| crystal | symmetry | case | functional | remark | result |
|---|---|---|---|---|---|
| Sc2PBr | P4/mmm | at 8 GPa | PET-MAD-S 1.6 (machine-learned potential) | without LO-TO splitting | highest phonon wavenumber at q = 0 (without LO–TO splitting) 246 cm⁻¹ |
| ScAlN2 | Pna2_1 | - | r²SCAN | - | hole effective mass m_h* harmonically averaged over directions 1.741 m_e |
| Cd2STe | C2/m | - | PBE | - | enthalpy of formation -0.37 eV per atom |
| Si2CGe | Pmn2_1 | +3.6% shear strain between [001] and [010] | PBEsol | - | DOS within ~0.2 eV of E_F 0.138 states/eV per atom; elastic strain energy 6.520 meV per atom; shear stress τ 3.883 GPa |
| TiSiC2 | P63mc | - | PBE | - | lattice parameter along the a axis 3.193 Å; lattice constant c 10.72 Å; ρ_calc 3.507 g/cc; average distance from each atom to its closest neighbor 1.940 Å; min. Si–1NN distance 1.912 Å; distance from Si to its farthest first-shell neighbor 1.931 Å |
| GeSi3O8 | C2 | +1% biaxial strain in the (001) plane | PBE+D3(BJ) | - | hole effective mass m_h* harmonically averaged over directions 2.463 m_e |
| WTiSSe3 | P3m1 | - | PBE+D3(BJ) | - | cell volume per atom 19.7 Å³/atom |
| MoTeBr | F-43m | - | PBE | - | cell volume per atom 25.7 Å³/atom |
| Sn2SSe | R-3m | - | PBEsol | - | enthalpy of formation -0.45 eV per atom |
| SnGeSb2Te5 | Cm | +2% uniaxial strain along [001] | r²SCAN | - | elastic strain energy 1.223 meV per atom; σ (uniaxial, tension positive) 0.600 GPa |
| CuF2 | Pbca | -1% uniaxial strain along [100] | LDA+U | - | net spin moment 0.00 μB/atom |
| In2GaAlO6 | Cm | -1.2% uniaxial strain along [100] | PBE | - | cell volume per atom 12.0 Å³/atom |